1. chalcopyrite Ga0.5Al0.5As: HSEsol total magnetic moment per atom 0.0 μ_B/atom
2. NaSbSe2 [R-3m, No. 166]: r2SCAN+rVV10 total magnetic moment per atom 0.0 μ_B/atom